DFT results

formula & space group & case & theory & remark & critical cleavage stress σ$_{c}$ for rigid separation [GPa] & critical opening δ$_{c}$ at peak cohesive stress [Å] \\
\hline
aluminum nitride & P6$_{3}$mc, No. 186 & decohesion between adjacent (10$\bar{1}$4) planes, w-structure, cut plane between atomic layers spaced by 0.38 Å, Al termination on both sides & r2SCAN meta-GGA & not checked against measurements & 53.1 & 0.6 \\